Simulation summary

Compound  Space group  Method  Density of states at the Fermi level [per eV per atom]
Nb3V4Sn2 intermetallic  P-3m1  r²SCAN  0.43
NbCo8  I4/mmm  r²SCAN  0.82
Mg17RhZn11  Cm  r²SCAN  0.28
MnCu6Zn2 intermetallic  C2/m  r²SCAN  0.29
Ca2Ni3RhP4 (calcium nickel rhodium phosphide)  P-4m2  r²SCAN  0.56
SmCuIn intermetallic  P-62m  r²SCAN  0.50
La2Rh3In intermetallic  R-3m  r²SCAN  0.41
NiRh2Pt intermetallic  I-4m2  r²SCAN  1.23
Mg8Pd2Sn intermetallic  Imm2  r²SCAN  0.29
Mn2Pd8In intermetallic  C2/m  r²SCAN  0.30
MgRh2Zn6 intermetallic  C2/m  r²SCAN  0.31
MgPd3Sb2 (magnesium palladium antimonide)  C2/m  r²SCAN  0.37
MgHfPt2 intermetallic  Cmcm  r²SCAN  0.49
ScMg2Hf intermetallic  P4mm  r²SCAN  0.37
Mo3Ga8  C2/m  r²SCAN  0.054
FeCoPd4 intermetallic  C2/m  r²SCAN  0.49